Calculated properties

[r2SCAN] stannite SnCoCu2Se4: electronic density of states near the Fermi level (within about 0.2 eV) = 0.161 states/eV per atom, spin polarisation near the Fermi level = 2.01 %, largest on-site spin moment = 2.204 μB
[PET-MAD-S 1.6 (machine-learned potential)] ZrS2, free-standing 2D crystal, uniaxial ε = -0.75% along the shortest lattice translation (remark: without LO-TO splitting): highest-frequency Γ mode without LO–TO splitting = 340 cm-1
[r2SCAN] orthorhombic CrCuMgO4 in Pnma: magnetic moment = 0.14 μ_B/atom
[PBEsol] hexagonal Ti5Ge3 in P6_3/mcm: a = 7.499 angstrom, c = 5.146 angstrom, calculated density = 6.059 g/cm3, mean nearest-neighbour distance = 2.567 angstrom, shortest Ti–neighbor distance in the first coordination shell = 2.565 angstrom, d_max from Ti to its first coordination shell = 3.249 angstrom [experiment: a = 7.552, c = 5.234 Å (Mn5Si3 type (D8_8), X-ray diffraction)]
[TPSS] B2 TiAu in Pm-3m (remark: doubtful): magnetic moment = 0.51 μ_B/atom
[PBEsol] orthorhombic Al5P2As3 in Imm2 (remark: doubtful): electron effective mass = 0.33 m0
[rev-vdW-DF2] hexagonal HgGeNP in P-6m2, in the unit cell of HgSiNP: electronic density of states near the Fermi level (within about 0.2 eV) = 0.979 states/eV per atom
[rev-vdW-DF2] Al2B3N4P in Cm: shortest B–neighbor distance in the first coordination shell = 1.391 angstrom, d_max from B to its first coordination shell = 1.407 angstrom
[PBE] SnGe2N4 in Imma: direction-averaged hole mass mh (harmonic mean) = 0.716 m0
[PBE] hexagonal CuBa in P6_3/mmc: cell volume per atom = 36.4 Å³/atom
[GW (G0W0@PBE)] trigonal AlGa2P2As in P3m1, under uniaxial strain of +2% in the [1-100] direction, other dimensions fixed: calculated Eg = 1.96 eV
[MACE-MPA-0 (machine-learned potential)] monoclinic GaIn2PAs2 in Cm, +1% strain applied along the [001] axis: total energy per atom referenced to zero strain = 0.597 meV atom⁻¹, uniaxial tensile stress (negative in compression) = 0.713 GPa